DFT results

HSE06 predicts that orthorhombic AlGaZn2Ca(100) (space group Imm2) (film thickness 6.1 Å) has a vacuum work function of 3.7 eV.
BEEF-vdW predicts that substitutional Al on the Ga site (9-fold site) in tetragonal Ga6NiCa (space group P4/mmm) (1/24 substitution) (remark: doubtful: it includes the strain energy of another functional's geometry) has a substitution energy of -0.1 eV.